[DFT-PBEsol] orthorhombic WRuP2 [No. 31], (010)-oriented surface, thickness t = 17.4 Å: mean nearest-neighbour distance = 2.414 angstrom, distance between the top and bottom atomic planes of the slab = 16.11 angstrom, minimum nearest-neighbour distance = 2.382 angstrom
[rigid-ion Morse (force field)] monoclinic magnesium metasilicate [No. 12], (001)-oriented surface, thickness t = 5.6 Å: E_surf = 1.39 J m⁻²
[RPBE] tetragonal Sr2GaSbO6 [No. 87], point defect V_{O}⁰ (4-fold site), 40-atom host supercell, chemical potentials taken from the elemental phases (remark: doubtful: it includes the strain energy of another functional's geometry): formation energy E_f = 3.05 eV
[DFT-PBE] zinc blende gallium bismuthide [No. 216]: lattice parameter a = 6.452 angstrom
[PBEsol0] PbSnCl4 [R-3m]: calculated E_gap = 4.51 eV
[DFT (LDA)] hexagonal Cr3Ge2 [No. 187], point defect Ga_{Ge} (3-fold site), substitution level 1/12 (remark: doubtful: it includes the strain energy of another functional's geometry): energy of substitution = 0.03 eV
[PBE+D3(BJ)] monoclinic Bi2Sb2Te3S3 [No. 8]: E_f = -0.25 eV atom⁻¹
[MACE-MPA-0 (machine-learned potential)] orthorhombic TiSi2O6 [No. 21]: E_f = -3.03 eV atom⁻¹
[r2SCAN+rVV10] hexagonal CrVS4 [No. 187]: electronic density of states near the Fermi level (within about 0.4 eV) = 0.190 states/eV per atom, spin polarisation of the electronic states near the Fermi level = -27.13 %, maximum local spin moment = 0.908 Bohr magnetons
[DFT-PBEsol] Ga8Se7S, point defect Ga_{Se}⁰ (site 3 of 3) in a sheet, 32-atom supercell: height difference Δz between the highest and lowest atoms = 4.983 angstrom, mean outward relaxation of the nearest neighbours around the defect = 0.217 angstrom, greatest distance moved by any host atom = 0.272 angstrom
[DFT-PBEsol] AgSc, (110) film, about 7 Å thick, with Mg for the outermost Sc: mean nearest-neighbour distance = 2.819 angstrom, height difference Δz between the highest and lowest atoms = 4.510 angstrom, distance from a substituted site to the nearest host atom in the film = 2.820 angstrom
[HSE06@PBE] monoclinic Li4GeSiS6 [No. 8], point defect Zn_{Li} (site 2 of 2), substitution level 1/12: calculated largest Eg near the Fermi energy = 1.854 eV, calculated highest occupied to lowest unoccupied eigenvalue gap = 0.884 eV, total spin magnetic moment of the cell = 0.999 Bohr magnetons, maximum local spin moment = 0.159 Bohr magnetons